## SrPd2AsP in I4mm, tetragonal
PET-MAD-S 1.6 (machine-learned potential) results
volume per atom: 18.8 Å^3/atom

## NaCuS in P4/nmm, tetragonal, under biaxial strain of +3% in the (001) plane
GGA-PBEsol results
volume per atom: 16.9 Å^3/atom